Calculated properties

β-Ga2O3 (C2/m) with Re on 8.33% of the Ga sites (3.2×10²¹ cm⁻³), periodic array of neutral dopants, site beside 6 O, at the undoped r2SCAN lattice, no spin-orbit coupling by HSE06 on r2SCAN geometries (remark: not checked against measurements) → mean energy of the minority-spin Re d level in the conduction band above the valence band edge 6.48 eV, minority-spin Re d resonant band minimum in the conduction band relative to the VBM 6.17 eV, top of the minority-spin Re d level in the conduction band above the valence band edge 6.72 eV, electron filling of the minority-spin rhenium d level within the conduction band 0.0 %, share on Re of the minority-spin Re d level in the conduction band 74 %
heavily doped InGaZnO4 (R3m) in which 1.4×10²¹ rhenium atoms per cm³ replace 11.1% of the indium atoms, crystal with separate Ga and Zn layers, neutral dopants in a periodic supercell, undoped r2SCAN lattice parameters, without SOC by LAK on r2SCAN geometries (remark: not checked against measurements) → mean energy of the minority-spin Re d level in the conduction band above the valence band edge 3.91 eV, minority-spin Re d resonant band minimum in the conduction band relative to the VBM 3.74 eV, top of the minority-spin Re d level in the conduction band above the valence band edge 4.33 eV, electron filling of the minority-spin rhenium d level within the conduction band 0.0 %, share on Re of the minority-spin Re d level in the conduction band 66 %